YTaO4 in P-4m2 was studied in DFT-LDA (remark: doubtful), where its harmonic mean of the directional hole effective masses equals 1.458 mₑ.
Within DFT (PBEsol), CdZnW2O8 in P2 (+3% axial strain in the [010] direction) is found to have a harmonic mean of the directional hole effective masses of 1.051 mₑ, an E_strain of 2.972 meV atom⁻¹ and an applied uniaxial stress (σ > 0 for tension) of 2.793 GPa.
Within DFT-LDA, Sn4S7Se in R3m (-2.4% biaxial strain in the (10-10) plane, other dimensions held) (remark: doubtful) is found to have a harmonic mean of the directional hole effective masses of 0.673 mₑ.
Within DFT (PBEsol), Cs3Na2Br5 in I4/mmm (remark: doubtful) is found to have a harmonic mean of the directional hole effective masses of 1.652 mₑ.
Within DFT-LDA, HfTiSn2O8 in I-42m is found to have a harmonic mean of the directional hole effective masses of 4.739 mₑ.
orthorhombic lanthanum dititanate in Cmc21 was studied in DFT (PBEsol) (remark: doubtful), where its harmonic mean of the directional hole effective masses equals 3.790 mₑ.
Within DFT (r2SCAN), KBiHf2O6 in C2/m is found to have a harmonic mean of the directional hole effective masses of 0.727 mₑ.
Rb2Ni3S4 in Fmmm (-0.75% uniaxial strain along [010]) was studied in DFT (PBEsol) (remark: doubtful), where its harmonic mean of the directional hole effective masses equals 1.998 mₑ.
Within GFN1-xTB (tight binding), GeSi9 in Cm (+2% axial strain in the [010] direction) is found to have a harmonic mean of the directional hole effective masses of 0.286 mₑ, an E_strain of 3.231 meV atom⁻¹ and an applied uniaxial stress (σ > 0 for tension) of 2.301 GPa.
Within DFT (r2SCAN), zirconium titanate in Pmn21 ((001)-plane biaxial strain: +2%) (remark: doubtful) is found to have a harmonic mean of the directional hole effective masses of 2.598 mₑ.
Mg2SnGeO6 in R3 ((11-20)-plane biaxial strain: -2%) was studied in DFT (PBE) (remark: doubtful), where its harmonic mean of the directional hole effective masses equals 2.022 mₑ.
Within DFT (PBE), SnSiC2 in P63mc is found to have a harmonic mean of the directional hole effective masses of 0.478 mₑ, a polycrystalline shear modulus in the Voigt-Reuss-Hill approximation of 114.3 GPa, an E_Hill of 276.4 GPa, an elastic constant C11 of 321.4 GPa and an elastic constant C12 of 84.98 GPa.
InGaO3 in R3c ((11-20) plane strained biaxially by +3%, remaining dimensions unchanged) was studied in DFT (PBE) (remark: doubtful), where its harmonic mean of the directional hole effective masses equals 1.610 mₑ and its E_strain equals 19.14 meV atom⁻¹.
CsLuTi2O6 in Amm2 (external pressure of 1.5 GPa) was studied in DFT (r2SCAN), where its harmonic mean of the directional hole effective masses equals 1.524 mₑ.
Cs2LiInCl6 in P4/mmm was studied in revPBE+D3(BJ), where its harmonic mean of the directional hole effective masses equals 1.847 mₑ.
CSiO4 in I41md (+2.4% strain along the [110] axis, no transverse cell relaxation) was studied in DFT (PBEsol), where its harmonic mean of the directional hole effective masses equals 2.219 mₑ, its E_strain equals 2.863 meV atom⁻¹ and its applied uniaxial stress (σ > 0 for tension) equals 4.663 GPa.
Cd2SSe in P3m1 ((0001) plane strained biaxially by +1%, remaining dimensions unchanged) was studied in optB88-vdW (remark: doubtful: the differences between the cells may be largely numerical noise or rounding), where its harmonic mean of the directional hole effective masses equals 0.216 mₑ.
Within DFT (PBE), Mg3Zn5SSe7 in Pm ((010)-plane biaxial strain: -3%) is found to have a harmonic mean of the directional hole effective masses of 0.367 mₑ, an E_strain of 13.81 meV atom⁻¹ and an average in-plane normal stress (+ tensile, − compressive) of -2.961 GPa.
Within DFT (PBEsol), Tl2TeCl6 in Fm-3m (-2% uniaxial strain along [001]) is found to have a harmonic mean of the directional hole effective masses of 2.499 mₑ.
Within SCAN, ferroelectric orthorhombic hafnium oxide (+0.8% axial strain in the [010] direction) is found to have a harmonic mean of the directional hole effective masses of 1.856 mₑ.
Mg2Zn3O5 in C2/m was studied in DFT (PBE) (remark: doubtful), where its harmonic mean of the directional hole effective masses equals 1.091 mₑ.
MgGeTi2O6 in R3 was studied in TPSS, where its harmonic mean of the directional hole effective masses equals 6.088 mₑ.
Within DFT (r2SCAN), Sc2InGaO6 in Cm (+1.5% strain along the [010] axis, no transverse cell relaxation) (remark: doubtful) is found to have a harmonic mean of the directional hole effective masses of 1.650 mₑ.
Within DFT (PBEsol), BaHfSi3O9 in P-6c2 ((0001) plane strained biaxially by +1.6%, remaining dimensions unchanged) (remark: doubtful) is found to have a harmonic mean of the directional hole effective masses of 2.890 mₑ.
K2N2O3S3 in Pm was studied in DFT (PBEsol), where its harmonic mean of the directional hole effective masses equals 3.823 mₑ.
Mg7CdO8 in P2/m (on the lattice of Mg7ZnO8) was studied in DFT (PBE), where its harmonic mean of the directional hole effective masses equals 1.343 mₑ.
LuScSi2O7 in C2 ((010) plane strained biaxially by +1.6%, remaining dimensions unchanged) was studied in DFT (PBE) (remark: doubtful), where its harmonic mean of the directional hole effective masses equals 2.246 mₑ.
HgZnGa4S8 in C2 (external pressure of 6 GPa) was studied in DFT (PBE), where its harmonic mean of the directional hole effective masses equals 0.406 mₑ.
Within vdW-DF2, Mg3HgSTe3 in Pmm2 (-1% axial strain in the [100] direction) is found to have a harmonic mean of the directional hole effective masses of 0.345 mₑ.
Within PBE+D3, AlGa3O6 in R3 (+2% biaxial strain in the (0001) plane) is found to have a harmonic mean of the directional hole effective masses of 1.737 mₑ, an E_strain of 10.28 meV atom⁻¹ and an average in-plane normal stress (+ tensile, − compressive) of 8.828 GPa.
PbZnS2 in P3m1 was studied in DFT (r2SCAN) (remark: doubtful), where its harmonic mean of the directional hole effective masses equals 0.603 mₑ.
Within optB88-vdW, lithium formate monohydrate (LiCH3O3) (remark: doubtful) is found to have a harmonic mean of the directional hole effective masses of 5.463 mₑ.